Calculated properties

With r2SCAN meta-GGA, we obtain for Ni-site Cu (Cu_{Ni}) (next to 4 Ir and 8 Ni) in IrRhNi2 (P4mm, #99) (site fraction 1/16) (remark: doubtful) a ΔE_sub of 0.15 eV. With HSE06 hybrid DFT, we obtain for BaAu3Ge (P4/nmm, #129) an average DOS within approximately ±0.4 eV of the Fermi level of 0.343 states/eV per atom. Calculations on a (0 0 1)-oriented surface of AgInSn3 (C2/m, #12) (film 11.6 angstroms in thickness) with r2SCAN meta-GGA yield an average nearest-neighbor distance ⟨dNN⟩ of 2.802 Å, a geometric slab thickness excluding atomic radii of 9.195 Å and a minimum nearest-neighbour distance of 2.729 Å. With HSEsol, we obtain for tI32-BaGe3 an average DOS within approximately ±0.4 eV of the Fermi level of 0.338 states/eV per atom. With DFT (PBEsol), we obtain for Mo substituting for V in Ti4VGe3 (C2/c) (1 in 4) a ΔE_sub of 0.12 eV. Calculations on Hg-site Al (Al_{Hg}) in beta-HgB4O7 (site fraction 1/4) with r2SCAN meta-GGA yield a lattice constant a of 10.85 Å, a lattice parameter b of 4.413 Å, a unit cell dimension c of 4.213 Å and a lattice volume change on a per-atom basis of 2.592 %. With HSE06 hybrid DFT, we obtain for Pd-site Zn (Zn_{Pd}) (4-fold site) in ZrPd6Si4 (P-6m2, #187) (site fraction 1/18) an average DOS within approximately ±0.4 eV of the Fermi level of 0.282 states/eV per atom. With DFT (PBEsol), we obtain for Al3SbAs2 (Cmcm, #63) a calculated VBM–CBM gap of 0.00 eV. With r2SCAN meta-GGA, we obtain for neutral Ir on the Mn site (Ir_{Mn}) in Nb2Mn3Ir (P63/mmc, #194) (36-atom supercell, elemental reference states) (remark: doubtful: the cells may be in different spin or electronic states, so their differences needn't come from the stated change) a ΔEf of -0.76 eV. With PET-OMAD-S (machine-learned potential), we obtain for ScPd6Pb2 (P-62m, #189) a bulk modulus B0 of 126 GPa. Calculations on Hf3ZrBi2P2 (P3m1, #156) with PET-OMat-S (machine-learned potential) yield a bulk modulus B0 of 111 GPa. With HSE12s, we obtain for the (010) surface of PdCo3SiGe3 (Cm) (3.6 Å film) (remark: doubtful: it includes the strain energy of another functional's geometry) a surface energy of 1.51 J m-2. Calculations on a (1 1 0)-oriented surface of ordered Rb0.8K0.2I (I4/mmm, #139) (film 14.5 angstroms in thickness) with r2SCAN meta-GGA yield an ionisation energy of 5.85 eV. Calculations on a (1 1 0)-oriented surface of ScAuAg (I4mm, #107) (film 12.4 angstroms in thickness) with HSE06 hybrid DFT (remark: doubtful: it includes the strain energy of another functional's geometry) yield a surface energy of 1.22 J m-2. With HSE06 hybrid DFT, we obtain for a (10-10)-oriented surface of V5Cr (P63/mmc, #194) (film 8.5 angstroms in thickness) an average DOS within approximately ±0.2 eV of the Fermi level of 0.711 states/eV per atom. Calculations on CaFe2Al3 (Cmcm, #63) with r2SCAN meta-GGA yield a lattice constant a of 9.958 Å, a lattice parameter b of 8.332 Å and a unit cell dimension c of 5.060 Å. Calculations on a neutral H interstitial in Cs2LiMnH6 (P-3) (30-atom cell) with r2SCAN meta-GGA yield a cell spin magnetic moment of 5 μ_B and a maximum site-projected spin moment of 2.083 μ_B. Calculations on a (0 0 1)-oriented surface of In2HfCl2Br4 (C2/m, #12) (film 11.9 angstroms in thickness) with HLE17 yield an ionisation energy of 7.93 eV. Calculations on K2PuCl6 (C2/m) with BEEF-vdW yield a maximum site-projected spin moment of 4.329 μ_B. With DFT-LDA, we obtain for Te-site I (I_{Te}) (site 2 of 3) in 1T'-TaTe2 (C2/m, #12) (site fraction 1/18) (remark: doubtful: the cells may differ in a second way, such as a distortion that only some of them made, so their differences needn't come from the stated change) an average DOS within approximately ±0.4 eV of the Fermi level of 0.398 states/eV per atom. Calculations on a (0 1 0)-oriented surface of orthorhombic KCNS (film 9.9 angstroms in thickness) with r2SCAN meta-GGA yield a surface energy of 0.21 J m-2. With BLYP, we obtain for As-site S (S_{As}) in CdSnGePAs (P1, #1) (site fraction 1/7) an average DOS within approximately ±0.4 eV of the Fermi level of 0.136 states/eV per atom. With DFT-LDA, we obtain for a (1 0 0)-oriented surface of SrNiSi3 (I4mm, #107) (film 12.4 angstroms in thickness) (remark: doubtful) an average DOS within approximately ±0.2 eV of the Fermi level of 0.352 states/eV per atom. With DFT (PBEsol), we obtain for a thin (100)-oriented layer of CaMgBi (slab thickness of about 9 Å, surface indexed in the ordered cell) a work function φ of 3.67 eV. With HSE06 hybrid DFT, we obtain for a neutral O-site vacancy (V_{O}) (site 2 of 4) in NaNbO3 (phase Q) (periodic cell with 40 atoms) (remark: doubtful: a label or description may not fit the structure that was computed) a calculated maximum gap around the Fermi energy of 3.400 eV. In experiments on undoped NaNbO3 (orthorhombic, Pmc21), the optical gap is 3.52 eV (powder, diffuse reflectance Tauc plot). Calculations on a (11-20)-oriented surface of Ba2TlPCl2 (P-6m2, #187) (film 8.9 angstroms in thickness) with WC (remark: doubtful: it includes the strain energy of another functional's geometry) yield a surface energy of 0.36 J m-2. With optB86b-vdW, we obtain for MnP-type ZrTe (Pnma, #62) a heat of formation of -0.92 eV/atom. With TM, we obtain for a neutral Cu-site vacancy (V_{Cu}) (next to 4 Al and 8 Pt) in Pt3Cu2Al3 (P4mm, #99) (periodic cell with 32 atoms) an average DOS within approximately ±0.4 eV of the Fermi level of 0.379 states/eV per atom. Calculations on Se-site Sb (Sb_{Se}) in Pb2SnS2Se (P-3m1, #164) (site fraction 1/4) with r2SCAN meta-GGA yield a lattice constant a of 4.224 Å, a unit cell dimension c of 10.43 Å, an average bond length at the dopant site (6 nearest neighbors) of 3.076 Å and a lattice volume change on a per-atom basis of -0.025 %. With DFT-LDA, we obtain for SrCuGe3 (Fmm2) an average DOS within approximately ±0.4 eV of the Fermi level of 0.233 states/eV per atom. Calculations on Au2Ga2Sn (P63/mmc, #194) with r2SCAN meta-GGA yield a heat of formation of -0.20 eV/atom. Calculations on PdRhRu12 (P2/m, #10) with DFT (PBEsol) yield an aggregate compressional wave velocity VP of 6.819 km s⁻¹, an aggregate shear-wave velocity VS of 3.923 km s⁻¹ and a Debye temperature from elastic wave velocities of 545.2 K.